SrCuGa in P63/mmc was studied in PET-OMAD-S (machine-learned potential), where its volume per atom equals 23.2 Å³/atom.
RhTi8 in I4/mmm was studied in DFT-r2SCAN, where its mass density equals 5.452 g cm⁻³, its average distance from each atom to its closest neighbor equals 2.726 Å, its lattice constant a equals 9.831 Å, its cell parameter along the c axis equals 3.062 Å and its mean distance between the titanium site and the 14 closest atoms equals 2.966 Å.